DFT results

formula, space group, case, functional, remark, formation energy E_f [eV]
monoclinic Ca4LuB3O10, Cm, "neutral Vac_{O} defect (site 5 of 6), pure-element reservoirs, 36-atom supercell", PBEsol+D3(BJ), doubtful: it includes the strain energy of another functional's geometry, 6.55
orthorhombic Hf5Sb3, Fmmm, "neutral H_{i} defect, hafnium-rich, 32 atoms/cell", MACE-MPA-0 (machine-learned potential), -, -0.62